Simulation summary

A 2D sheet of Sn3HfS4Se4 [Pm] (number of layers: 2) was studied in PBE+D3(BJ) (remark: doubtful), where its ionization energy equals 5.92 eV.